{"formula": "SiMe3(OMe) adsorbed on bare anatase TiO2(101)", "case": "coverage 0.86 per nm², intact", "xc": "r2SCAN+rVV10", "remark": "not checked against measurements", "adsorption energy (negative if bound) [eV]": -1.13}
{"formula": "hydroxylated bixbyite Y2O3(111) (3.1 bridging OH per nm²) with adsorbed TaCl5", "case": "coverage 0.52 per nm², intact", "xc": "RPBE-D3//r2SCAN+rVV10", "remark": "not checked against measurements; at best metastable, as a reacted form is lower in r2SCAN+rVV10; a bond of the surface opens", "adsorption energy (negative if bound) [eV]": -3.51}
{"formula": "AsCl3 adsorbed on bare Cu(111)", "case": "coverage 1.14 per nm², intact", "xc": "r2SCAN+rVV10", "remark": "this method missed its lab check; at best metastable, as a reacted form is lower in r2SCAN+rVV10", "adsorption energy (negative if bound) [eV]": -0.96}
{"formula": "SiF4 adsorbed on a free sheet of graphene", "case": "coverage 0.77 per nm², intact", "xc": "r2SCAN+rVV10", "remark": "not checked against measurements", "adsorption energy (negative if bound) [eV]": -0.26}
{"formula": "CO2 on chlorine-terminated monoclinic HfO2(-111) with terminal and bridging Cl densities of 2.3 and 6.9 per nm²", "case": "coverage 0.76 per nm², intact", "xc": "r2SCAN+rVV10", "remark": "not checked against measurements", "adsorption energy (negative if bound) [eV]": -0.24}
{"formula": "NMe3 adsorbed on Ir(111), with a quarter layer of O in fcc hollows (2×2)", "case": "coverage 0.98 per nm², intact", "xc": "rev-vdW-DF2", "remark": "not checked against measurements", "adsorption energy (negative if bound) [eV]": -1.40}
{"formula": "HCl adsorbed on the Rh(111) surface", "xc": "r2SCAN+rVV10//rev-vdW-DF2", "remark": "the same calculation in rev-vdW-DF2 missed its lab check; the slab's lower magnetic state isn't used", "adsorption energy (negative if bound) [eV]": -0.44}
{"formula": "AlCl2I/CoAl(110) with mixed Al/Co termination", "xc": "rev-vdW-DF2", "remark": "this method missed its lab check; a pose with a barely broken bond is lower; some starts fell apart, so it may be short-lived", "adsorption energy (negative if bound) [eV]": -2.45, "formation energy (against Al(s), HCl(g), HI(g) and H2(g)) [eV]": -5.35}